Computed values

GGA-PBE gives a (010)-oriented W3GeSi5 surface (Imm2, #44) (d_slab = 4.9 Å) a mean distance to the nearest neighbour of 2.492 Å, a distance between the film's outermost nuclei of 3.442 Å and a shortest distance between two atoms of 2.412 Å. GGA-PBE gives the (001) surface of FeCoNi (P2/m) (12.2 Å film) a mean distance to the nearest neighbour of 2.438 Å, a distance between the film's outermost nuclei of 10.17 Å and a shortest distance between two atoms of 2.417 Å. GGA-PBEsol gives a (110)-oriented CuAu-type NaBi surface (d_slab = 4.8 Å) a mean distance to the nearest neighbour of 3.197 Å, a distance between the film's outermost nuclei of 2.657 Å and a shortest distance between two atoms of 3.065 Å. r²SCAN gives a (11-20)-oriented GaAl2As3 surface (P3m1, #156) (d_slab = 8.0 Å) a mean distance to the nearest neighbour of 2.431 Å, a distance between the film's outermost nuclei of 6.498 Å and a shortest distance between two atoms of 2.418 Å. GGA-PBEsol gives a thin film exposing the (001) face of nickel (t ≈ 9 Å, outermost Ni atoms replaced with Ru) a mean distance to the nearest neighbour of 2.449 Å, a height between the outermost atoms of 7.239 Å and a distance from a replaced site to the nearest atom of the rest of the film of 2.541 Å. GGA-PBE gives a (10-10)-oriented Mg3Cd3S3Te2Se surface (P31m, #157) (d_slab = 19.5 Å) a mean distance to the nearest neighbour of 2.537 Å, a distance between the film's outermost nuclei of 18.25 Å and a shortest distance between two atoms of 2.382 Å. GGA-PBEsol predicts that a (110)-oriented CoAuSb4 surface (P2/m, #10) (d_slab = 9.5 Å) has a mean distance to the nearest neighbour of 2.479 Å, a distance between the film's outermost nuclei of 7.313 Å and a shortest distance between two atoms of 2.380 Å. r²SCAN gives a (10-10)-oriented 2H-aluminum nitride surface (d_slab = 13.5 Å) a mean distance to the nearest neighbour of 1.845 Å, a distance between the film's outermost nuclei of 11.55 Å and a shortest distance between two atoms of 1.761 Å.